## polar orthorhombic (Pca21) HfO2 with Y on 6.25% of the cation sites and compensating vacancies on 1.56% of the O sites, (001) film at -1% biaxial strain, one quasi-random Hf30Y2O63 cell
r2SCAN+rVV10 results
effective coordination number of Y: 6.4
d_mean(Y), bond length: 2.245 Å
effective coordination number of Hf: 6.7
d_mean(Hf), bond length: 2.122 Å
effective coordination number of O: 3.4
d_mean(O), bond length: 2.125 Å